Computed values

According to r2SCAN shifted to the HSE06 gap, LiO2 (space group Pbca) has an index of refraction for a-polarized light (589 nm) of 2.00, a n (E ∥ b, λ = 589 nm) of 1.95 and a refractive index for 589 nm light polarised parallel to the c-axis of 1.69.

At the r2SCAN+U shifted to the HSE06 gap level, BaCo2(AsO4)2 (space group P-1) shows a 589 nm refractive index along an indicatrix axis inclined at 48° to a of 1.83, a 589 nm refractive index along an indicatrix axis inclined at 21° to b of 1.84 and a 589 nm refractive index for polarization 53° off the c-axis of 1.86.